Calculated properties

mBEEF gives Rb2Li2TeSe (Imma) a volume of 29.7 Å³/atom.
PBEsol predicts that Ta2V3C2N3 (#187) has an elastic constant C33 of 846.8 GPa, an elastic constant C44 of 173.0 GPa, a Poisson's ratio (Hill average) of 0.247, a longitudinal speed of sound in a polycrystal of 7.671 km/s, a transverse speed of sound in a polycrystal of 4.445 km/s and an elastic Debye temperature of 691.3 K.
HISS+SOC gives Cs2SnCl2I2 (#139) a theoretical smallest direct gap of 2.108 eV, a hole mass (harmonic mean over directions) of 0.288 m_e, a shear modulus (Hill average) of 6.38 GPa, a Young's modulus (Hill average) of 16.67 GPa, an elastic constant C11 of 36.15 GPa and an elastic constant C12 of 9.37 GPa. Experiment gives it an optical gap of 2.62 eV (powder, diffuse reflectance).
SCAN+rVV10 predicts that AgZn2InO4 (I-42m) has a volume of 13.6 Å³/atom.